Calculated properties

According to SevenNet-l3i5 (machine-learned potential), Li2CoCl4 (Cmmm) (+1.5% uniaxial strain along [010]) has a V/N of 20 Å^3/atom.
According to PET-OMAD-S+D3(BJ) (machine-learned potential), InGa7Se4S4 (Cm) (-2% uniaxial strain along [010]) has a V/N of 22 Å^3/atom.
According to r2SCAN, Ti2SiGeO8 (Imm2, #44) ((001) in-plane biaxial strain of -2%) has a V/N of 9 Å^3/atom.
At the PET-OMat-S (machine-learned potential) level, Fe2TaNbO8 (Imm2, #44) (remark: not the ground state) shows a V/N of 12 Å^3/atom.